First-principles data

ordered PbSn2S1.5Se1.5 [P2/m], (001) in-plane biaxial strain of -1.6%
functional: PBE
energy relative to the unstrained structure: 3.582 meV/atom
direction-averaged in-plane stress σip (positive for tension): -1.323 GPa

SeS2 [C2], (010) in-plane biaxial strain of -2%
functional: PET-MAD-S 1.6+D3(BJ) (machine-learned potential)
remark: doubtful: it relaxed to a cell whose proportions differ from the given one's by over 8%
energy relative to the unstrained structure: 2.790 meV/atom
direction-averaged in-plane stress σip (positive for tension): -0.932 GPa

ordered MgSn0.25Ge0.25Si0.5N2 [P1], -2% strain applied along the [001] axis
functional: MACE-MPA-0 (machine-learned potential)
energy relative to the unstrained structure: 2.780 meV/atom
uniaxial stress (tension positive): -3.787 GPa

TiTaWMo intermetallic [Cmm2], (010) in-plane biaxial strain of +1.6%
functional: EAM (force field)
energy relative to the unstrained structure: 9.153 meV/atom
direction-averaged in-plane stress σip (positive for tension): 5.343 GPa

LaHg2 intermetallic [P6/mmm], (0001) in-plane biaxial strain of -1%
functional: PET-OMat-S (machine-learned potential)
energy relative to the unstrained structure: 1.429 meV/atom
direction-averaged in-plane stress σip (positive for tension): -0.867 GPa

yttrium niobium oxide YNbO4 [P2/c], (010) in-plane biaxial strain of -1.5%
functional: PBE
energy relative to the unstrained structure: 5.783 meV/atom
direction-averaged in-plane stress σip (positive for tension): -4.922 GPa

SiGe2N4 [P2_1/m], +6.75% shear deformation between [001] and [010]
functional: PET-MAD-S 1.6 (machine-learned potential)
energy relative to the unstrained structure: 13.71 meV/atom
shearing stress: 5.579 GPa

YPtZn intermetallic [I4mm], +1.5% shear deformation between [001] and [100]
functional: PET-MAD-S 1.6 (machine-learned potential)
energy relative to the unstrained structure: 0.247 meV/atom
shearing stress: 0.335 GPa

L12 MnNi3 [Pm-3m], -0.5% biaxial strain in the (111) plane
functional: MEAM (force field)
energy relative to the unstrained structure: 0.589 meV/atom
direction-averaged in-plane stress σip (positive for tension): -1.692 GPa

Ti6AlSiC4 [P-6m2], (0001) in-plane biaxial strain of +2%
functional: r²SCAN+D3(BJ)-ATM
energy relative to the unstrained structure: 12.36 meV/atom
direction-averaged in-plane stress σip (positive for tension): 7.979 GPa

ilmenite-type LiNbO3 [R-3], (0001) in-plane biaxial strain of -2.25%
functional: PBEsol
energy relative to the unstrained structure: 12.24 meV/atom
direction-averaged in-plane stress σip (positive for tension): -7.673 GPa

Ti4SeS7, sheet, -0.75% uniaxial strain along a shortest lattice vector
functional: LDA
remark: doubtful: the cells may differ in a second way, such as a distortion that only some of them made, so their differences needn't come from the stated change
energy relative to the unstrained structure: 0.466 meV/atom
σ2D (uniaxial, tensile positive): -0.732 N/m